| Compound | Case | Theory | Remark | Common logarithm of the fraction of sites occupied by the intact molecule at equilibrium at 250 °C, disregarding reactions |
|---|---|---|---|---|
| methylated amorphous SiO$_{2}$ with 2.8 Si-CH$_{3}$/nm² and 1.4 OH/nm² (model of SiOCH) | (diethylamino)trimethylsilane adsorbed, in-plane cell area 1.45 nm², pressure of the gas 10 Pa | transition-state theory on rev-vdW-DF2//r2SCAN+rVV10 | not checked against measurements; one patch of a glass that a learned potential made; the slab may have a lower form | -7.6 |